{"compound": "GeSb3Se6", "space_group": "R3", "method": "r2SCAN, from the optical spectrum", "conduction-electron plasma energy [eV]": 1.70}